First-principles data

[HSE06] ScB3O6 [C2], point defect Pb_Sc, 1/4 substitution: computed widest gap near the Fermi level = 3.744 eV, computed gap between filled and empty levels = 1.185 eV, net spin moment of the cell = 1 μB, largest spin moment on one atom = 0.173 μB